{"compound": "Ag2N2C2SO", "space_group": "Pm", "method": "r2SCAN+D3(BJ)", "volume per atom [A^3/atom]": 16}
{"compound": "tetragonal GaAl4N5", "space_group": "No. 82", "method": "rMS-RPBEl", "ΔH_f [eV atom⁻¹]": -1.1}
{"compound": "triclinic PbGeCl2I2", "space_group": "No. 2", "system": "at the lattice parameters of SnPbCl2I2", "method": "r2SCAN+rVV10", "remark": "without LO-TO splitting", "highest optical phonon frequency at Γ [cm-1]": 286}
{"compound": "cubic ZrRuFeGe", "space_group": "No. 216", "method": "SevenNet-0 (machine-learned potential)", "ΔH_f [eV atom⁻¹]": -0.4}
{"compound": "cubic Ba2RuH6", "space_group": "No. 225", "method": "DFT-PBEsol", "ε_s": 12}
{"compound": "monoclinic gallium antimonate (GaSbO4)", "space_group": "No. 13", "method": "DFT-HSE06", "lowest q = 0 optical phonon frequency ν_opt (minus sign if imaginary) [cm-1]": 165.6}
{"compound": "cubic ZrFe4Au", "space_group": "No. 216", "system": "ε_biax = -1.5% in the (001) plane", "method": "BEEF-vdW", "volume per atom [A^3/atom]": 14}
{"compound": "trigonal RbNaAsH", "space_group": "No. 156", "method": "DSH", "theoretical E_g (direct) [eV]": 2.271}
{"compound": "rhombohedral CsLi2P", "space_group": "No. 166", "method": "DFT-PBEsol", "C13 [GPa]": 0.37, "C33 [GPa]": 44.45, "C44 [GPa]": 4.97, "ν (Hill average)": 0.231}
{"compound": "orthorhombic RbAgO2", "space_group": "No. 47", "method": "DFT-HSE06", "D_calc [g/cc]": 5.289, "mean distance to the closest neighbouring atom [Å]": 2.250, "lattice parameter along the a axis [Å]": 3.031, "b-axis length [Å]": 3.867, "cell length c [Å]": 6.036, "mean distance d_avg of the 10 nearest atoms from the Rb site [Å]": 3.001}
{"compound": "tetragonal Ta5Fe", "space_group": "No. 123", "system": "ε_biax = -2.4% in the (100) plane", "method": "DFT-PBEsol", "remark": "without LO-TO splitting", "highest optical phonon frequency at Γ [cm-1]": 237}
{"compound": "NbTaW2Si2", "space_group": "Fmm2", "method": "OFR2", "volume per atom [A^3/atom]": 15}
{"compound": "tetragonal MoPd6Zn", "space_group": "No. 123", "method": "DFT-r2SCAN", "lattice parameter along the a axis [Å]": 3.885, "cell length c [Å]": 7.785, "D_calc [g/cc]": 11.31, "mean distance to the closest neighbouring atom [Å]": 2.730}
{"compound": "orthorhombic Li2Al", "space_group": "No. 63", "method": "SevenNet-0 (machine-learned potential)", "ΔH_f [eV atom⁻¹]": -0.2}
{"compound": "tetragonal ZrNiSi2", "space_group": "No. 99", "method": "r2SCAN+rVV10", "density of states within about 0.4 eV of the Fermi energy [states/eV per atom]": 0.347}
{"compound": "Zr2TiN3", "space_group": "Immm", "method": "DFT-PBEsol", "electrical resistivity at 300 K [uOhm cm]": 18}